First-principles data

orthorhombic O<sub>2</sub>SrZn (Pnma, orthorhombic), hole carriers by r²SCAN with spin–orbit coupling => thermoelectric power at 600 K and a carrier density of 1e+18 cm⁻³ 767 uV/K, thermoelectric power at 600 K and a carrier density of 1e+19 cm⁻³ 569 uV/K, thermoelectric power at 600 K and a carrier density of 1e+20 cm⁻³ 370 uV/K, thermoelectric power at 600 K and a carrier density of 1e+21 cm⁻³ 176 uV/K
monoclinic CaGeO<sub>5</sub>Ti (C2/c, monoclinic), n-type conduction by HSE06 with spin–orbit coupling => thermoelectric power at 600 K and a carrier density of 1e+18 cm⁻³ -638 uV/K, thermoelectric power at 600 K and a carrier density of 1e+19 cm⁻³ -441 uV/K, thermoelectric power at 600 K and a carrier density of 1e+20 cm⁻³ -254 uV/K, thermoelectric power at 600 K and a carrier density of 1e+21 cm⁻³ -126 uV/K
rhombohedral AlH<sub>6</sub>Li<sub>3</sub> (R-3, rhombohedral), hole carriers by HSE06 with spin–orbit coupling => thermoelectric power at 600 K and a carrier density of 1e+18 cm⁻³ 740 uV/K, thermoelectric power at 600 K and a carrier density of 1e+19 cm⁻³ 541 uV/K, thermoelectric power at 600 K and a carrier density of 1e+20 cm⁻³ 344 uV/K, thermoelectric power at 600 K and a carrier density of 1e+21 cm⁻³ 155 uV/K
Ba3P4 (Fdd2), holes by r²SCAN with spin–orbit coupling (remark: The undoped crystal's own electrons and holes change the coefficient by 10 μV/K or more up to 10¹⁸ per cm³ at 600 K and up to 10¹⁹ at 900 K, and the second set's often at heavier doping and lower temperature too. Those values, of which some even have their sign reversed, hang on the gap, and on giving electrons and holes the same relaxation time. r2SCAN usually makes a gap too narrow. HSE06 gives these bands a gap of 1.09 eV) => thermoelectric power at 600 K and a carrier density of 1e+18 cm⁻³ 574 uV/K, thermoelectric power at 600 K and a carrier density of 1e+19 cm⁻³ 411 uV/K, thermoelectric power at 600 K and a carrier density of 1e+20 cm⁻³ 230 uV/K, thermoelectric power at 600 K and a carrier density of 1e+21 cm⁻³ 114 uV/K
monoclinic Al<sub>3</sub>CaLaO<sub>7</sub> (P2<sub>1</sub>, monoclinic), n-type conduction by r²SCAN with spin–orbit coupling => thermoelectric power at 600 K and a carrier density of 1e+18 cm⁻³ -505 uV/K, thermoelectric power at 600 K and a carrier density of 1e+19 cm⁻³ -309 uV/K, thermoelectric power at 600 K and a carrier density of 1e+20 cm⁻³ -131 uV/K, thermoelectric power at 600 K and a carrier density of 1e+21 cm⁻³ -12 uV/K
monoclinic SbSe<sub>3</sub>Y (P2<sub>1</sub>/m, monoclinic), hole carriers by r²SCAN with spin–orbit coupling (remark: The undoped crystal's own electrons and holes change the coefficient by 10 μV/K or more up to 10¹⁸ per cm³ at 900 K, and the second set's often at heavier doping and lower temperature too. Those values hang on the gap, and on giving electrons and holes the same relaxation time. r2SCAN usually makes a gap too narrow. HSE06 gives these bands a gap of 1.27 eV) => thermoelectric power at 600 K and a carrier density of 1e+18 cm⁻³ 567 uV/K, thermoelectric power at 600 K and a carrier density of 1e+19 cm⁻³ 370 uV/K, thermoelectric power at 600 K and a carrier density of 1e+20 cm⁻³ 184 uV/K, thermoelectric power at 600 K and a carrier density of 1e+21 cm⁻³ 56 uV/K
orthorhombic AsO<sub>7</sub>Y<sub>3</sub> (Cmcm, orthorhombic), hole carriers by HSE06 with spin–orbit coupling => thermoelectric power at 600 K and a carrier density of 1e+18 cm⁻³ 657 uV/K, thermoelectric power at 600 K and a carrier density of 1e+19 cm⁻³ 459 uV/K, thermoelectric power at 600 K and a carrier density of 1e+20 cm⁻³ 266 uV/K, thermoelectric power at 600 K and a carrier density of 1e+21 cm⁻³ 105 uV/K
monoclinic MgO<sub>8</sub>S<sub>2</sub>Sn (C2/m, monoclinic), hole carriers by r²SCAN with spin–orbit coupling => thermoelectric power at 600 K and a carrier density of 1e+18 cm⁻³ 740 uV/K, thermoelectric power at 600 K and a carrier density of 1e+19 cm⁻³ 541 uV/K, thermoelectric power at 600 K and a carrier density of 1e+20 cm⁻³ 344 uV/K, thermoelectric power at 600 K and a carrier density of 1e+21 cm⁻³ 152 uV/K
antifluorite ORb<sub>2</sub>, hole carriers by HSE06 with spin–orbit coupling => thermoelectric power at 600 K and a carrier density of 1e+18 cm⁻³ 896 uV/K, thermoelectric power at 600 K and a carrier density of 1e+19 cm⁻³ 698 uV/K, thermoelectric power at 600 K and a carrier density of 1e+20 cm⁻³ 499 uV/K, thermoelectric power at 600 K and a carrier density of 1e+21 cm⁻³ 302 uV/K
Rb2Hg2PdCl8 (C2/m), holes by r²SCAN with spin–orbit coupling (remark: The holes are so heavy that they may hop rather than move in bands, which the calculation assumes) => thermoelectric power at 600 K and a carrier density of 1e+18 cm⁻³ 740 uV/K, thermoelectric power at 600 K and a carrier density of 1e+19 cm⁻³ 542 uV/K, thermoelectric power at 600 K and a carrier density of 1e+20 cm⁻³ 342 uV/K, thermoelectric power at 600 K and a carrier density of 1e+21 cm⁻³ 134 uV/K
Rb<sub>2</sub>KRhF<sub>6</sub> (Fm-3m), electrons by HSE06 with spin–orbit coupling => thermoelectric power at 600 K and a carrier density of 1e+18 cm⁻³ -786 uV/K, thermoelectric power at 600 K and a carrier density of 1e+19 cm⁻³ -588 uV/K, thermoelectric power at 600 K and a carrier density of 1e+20 cm⁻³ -389 uV/K, thermoelectric power at 600 K and a carrier density of 1e+21 cm⁻³ -192 uV/K
tetragonal Ag<sub>2</sub>CuS<sub>4</sub>Sb (I-42m, tetragonal), n-type conduction by HSE06 with spin–orbit coupling => thermoelectric power at 600 K and a carrier density of 1e+18 cm⁻³ -367 uV/K, thermoelectric power at 600 K and a carrier density of 1e+19 cm⁻³ -192 uV/K, thermoelectric power at 600 K and a carrier density of 1e+20 cm⁻³ -113 uV/K
rhombohedral BaMo<sub>2</sub>O<sub>8</sub>Rb<sub>2</sub> (R-3m, rhombohedral), hole carriers by r²SCAN with spin–orbit coupling (remark: The holes are so heavy that they may hop rather than move in bands, which the calculation assumes) => thermoelectric power at 600 K and a carrier density of 1e+18 cm⁻³ 837 uV/K, thermoelectric power at 600 K and a carrier density of 1e+19 cm⁻³ 639 uV/K, thermoelectric power at 600 K and a carrier density of 1e+20 cm⁻³ 441 uV/K, thermoelectric power at 600 K and a carrier density of 1e+21 cm⁻³ 246 uV/K
BaMg3Sn2 (C2/m), holes by HSE06 with spin–orbit coupling => thermoelectric power at 600 K and a carrier density of 1e+18 cm⁻³ 18 uV/K, thermoelectric power at 600 K and a carrier density of 1e+19 cm⁻³ 19 uV/K, thermoelectric power at 600 K and a carrier density of 1e+20 cm⁻³ 20 uV/K, thermoelectric power at 600 K and a carrier density of 1e+21 cm⁻³ 25 uV/K
tetragonal ordered Mg<sub>0.8</sub>Cd<sub>0.2</sub>S (I-4m2, tetragonal), n-type conduction by r²SCAN with spin–orbit coupling => thermoelectric power at 600 K and a carrier density of 1e+18 cm⁻³ -426 uV/K, thermoelectric power at 600 K and a carrier density of 1e+19 cm⁻³ -233 uV/K, thermoelectric power at 600 K and a carrier density of 1e+20 cm⁻³ -79 uV/K
tetragonal Ag<sub>2</sub>BeS<sub>4</sub>Sn (I-4, tetragonal), hole carriers by HSE06 with spin–orbit coupling => thermoelectric power at 600 K and a carrier density of 1e+18 cm⁻³ 758 uV/K, thermoelectric power at 600 K and a carrier density of 1e+19 cm⁻³ 560 uV/K, thermoelectric power at 600 K and a carrier density of 1e+20 cm⁻³ 364 uV/K, thermoelectric power at 600 K and a carrier density of 1e+21 cm⁻³ 177 uV/K
cubic As<sub>4</sub>Si<sub>3</sub> (P-43m, cubic), n-type conduction by r²SCAN with spin–orbit coupling (remark: The undoped crystal's own electrons and holes change the coefficient by 10 μV/K or more up to 10¹⁸ per cm³ at 600 K and up to 10¹⁹ at 900 K, and the second set's often at heavier doping and lower temperature too. Those values hang on the gap, and on giving electrons and holes the same relaxation time. r2SCAN usually makes a gap too narrow. HSE06 gives these bands a gap of 0.92 eV) => thermoelectric power at 600 K and a carrier density of 1e+18 cm⁻³ -504 uV/K, thermoelectric power at 600 K and a carrier density of 1e+19 cm⁻³ -356 uV/K, thermoelectric power at 600 K and a carrier density of 1e+20 cm⁻³ -174 uV/K, thermoelectric power at 600 K and a carrier density of 1e+21 cm⁻³ -55 uV/K
monoclinic ordered CdGeAs<sub>0.5</sub>P<sub>1.5</sub> (C2, monoclinic), n-type conduction by HSE06 with spin–orbit coupling => thermoelectric power at 600 K and a carrier density of 1e+18 cm⁻³ -290 uV/K, thermoelectric power at 600 K and a carrier density of 1e+19 cm⁻³ -131 uV/K, thermoelectric power at 600 K and a carrier density of 1e+20 cm⁻³ -118 uV/K
monoclinic BaI<sub>2</sub>O<sub>6</sub> (C2/c, monoclinic), hole carriers by r²SCAN with spin–orbit coupling => thermoelectric power at 600 K and a carrier density of 1e+18 cm⁻³ 764 uV/K, thermoelectric power at 600 K and a carrier density of 1e+19 cm⁻³ 566 uV/K, thermoelectric power at 600 K and a carrier density of 1e+20 cm⁻³ 368 uV/K, thermoelectric power at 600 K and a carrier density of 1e+21 cm⁻³ 177 uV/K
trigonal Bi<sub>2</sub>Mg<sub>2</sub>Yb (P-3m1, trigonal), n-type conduction by r²SCAN with spin–orbit coupling (remark: The undoped crystal's own electrons and holes change the coefficient by 10 μV/K or more up to 10²⁰ per cm³ at 300 K, up to 10²⁰ at 600 K and up to 10²¹ at 900 K, and the second set's often at heavier doping and lower temperature too. Those values hang on the overlap, and on giving electrons and holes the same relaxation time. r2SCAN can close a real gap) => thermoelectric power at 600 K and a carrier density of 1e+18 cm⁻³ -86 uV/K, thermoelectric power at 600 K and a carrier density of 1e+19 cm⁻³ -86 uV/K, thermoelectric power at 600 K and a carrier density of 1e+20 cm⁻³ -84 uV/K, thermoelectric power at 600 K and a carrier density of 1e+21 cm⁻³ -62 uV/K
orthorhombic BaO<sub>2</sub> (Cmce, orthorhombic), hole carriers by HSE06 with spin–orbit coupling (remark: The holes are so heavy that they may hop rather than move in bands, which the calculation assumes) => thermoelectric power at 600 K and a carrier density of 1e+18 cm⁻³ 768 uV/K, thermoelectric power at 600 K and a carrier density of 1e+19 cm⁻³ 570 uV/K, thermoelectric power at 600 K and a carrier density of 1e+20 cm⁻³ 371 uV/K, thermoelectric power at 600 K and a carrier density of 1e+21 cm⁻³ 173 uV/K
triclinic In<sub>2</sub>(C<sub>2</sub>O<sub>4</sub>)(SeO<sub>3</sub>)<sub>2</sub>·4H<sub>2</sub>O (P-1, triclinic), n-type conduction by r²SCAN with spin–orbit coupling (remark: The electrons are so heavy that they may hop rather than move in bands, which the calculation assumes) => thermoelectric power at 600 K and a carrier density of 1e+18 cm⁻³ -738 uV/K, thermoelectric power at 600 K and a carrier density of 1e+19 cm⁻³ -539 uV/K, thermoelectric power at 600 K and a carrier density of 1e+20 cm⁻³ -340 uV/K, thermoelectric power at 600 K and a carrier density of 1e+21 cm⁻³ -135 uV/K
monoclinic K<sub>2</sub>O<sub>7</sub>Se<sub>2</sub> (C2/c, monoclinic), n-type conduction by HSE06 with spin–orbit coupling => thermoelectric power at 600 K and a carrier density of 1e+18 cm⁻³ -539 uV/K, thermoelectric power at 600 K and a carrier density of 1e+19 cm⁻³ -343 uV/K, thermoelectric power at 600 K and a carrier density of 1e+20 cm⁻³ -161 uV/K, thermoelectric power at 600 K and a carrier density of 1e+21 cm⁻³ -39 uV/K
β-GaNaO<sub>2</sub>, hole carriers by HSE06 with spin–orbit coupling => thermoelectric power at 600 K and a carrier density of 1e+18 cm⁻³ 792 uV/K, thermoelectric power at 600 K and a carrier density of 1e+19 cm⁻³ 594 uV/K, thermoelectric power at 600 K and a carrier density of 1e+20 cm⁻³ 397 uV/K, thermoelectric power at 600 K and a carrier density of 1e+21 cm⁻³ 211 uV/K